C-doped antipolar orthorhombic Pbca Hf0.5Zr0.5O2 with 12.5% of the cation sites occupied by C, zero external stress, random alloy modelled by one Hf14Zr14C4O64 SQS by r2SCAN+rVV10 => average effective coordination number of C 3.0, average bond length of C 1.286 Å, average effective coordination number of Hf 6.4, average bond length of Hf 2.119 Å, average effective coordination number of Zr 6.3, average bond length of Zr 2.129 Å
tetragonal (P42/nmc) Hf0.5Zr0.5O2 with C on 6.25% of the cation sites, stress-free, one quasi-random Hf15Zr15C2O64 cell by r2SCAN+rVV10 (remark: the tetragonal cell is distorted, and is tetragonal only on average) => average effective coordination number of C 3.0, average bond length of C 1.291 Å, average effective coordination number of Hf 6.4, average bond length of Hf 2.121 Å, average effective coordination number of Zr 6.5, average bond length of Zr 2.141 Å